Calculated properties

## MgVF₆ (C2/m, monoclinic), C2/m chemical order, 100% hetero-pairs
HSE results
theoretical E_gap: 3.2 eV

## SnV₃S₅Te₃ (P3m1, trigonal)
rev-vdW-DF2 results
magnetic moment per atom: 0.2 μB/atom